DFT results

Task: estimate the ωB97X-D3(BJ) result for gaseous CH⁻ (triplet, anion of: methylidyne).
Answer: Hirshfeld charge on the C atom -0.88 e, Hirshfeld charge on the H atom -0.12 e, Hirshfeld spin population on the C atom 1.86 and Hirshfeld spin population on the H atom 0.14

Q: What does non-spin-polarized r2SCAN+rVV10//rev-vdW-DF2 in VASP give for the surface reaction Ni(CO)3(ads) → Ni(CO)2(ads) + CO(ads) on NiSi(111) (remark: the same calculation in rev-vdW-DF2 missed its lab check; these minima needn't be the lowest)?
A: The forward barrier from the local minimum just before the transition state is -0.001 eV and the reverse barrier from the local minimum just after the transition state is 0.227 eV.

Q: What does rev-vdW-DF2 give for an ordered monolayer of the thiol C12H10S (R-SH → RS* + ½ H2, R = biphenyl-4-yl) on bare W(110) surface (3.54 molecules per nm², 1 per cell) (remark: this kind of calculation missed its lab check)?
A: The monolayer thickness (from the uncoated surface's top atom to the molecules', not counting H) is 8.3 Å.

Q: What does CCSD(T)//ωB97X-D3(BJ) give for gaseous WHCl3 (name: trichlorohydridotungsten) (remark: not checked against measurements)?
A: The vertical ionization energy is 8.40 eV, the adiabatic ionization energy is 8.23 eV, the vertical electron affinity is 1.37 eV, the adiabatic electron affinity is 1.90 eV and the anion vertical detachment energy is 2.55 eV.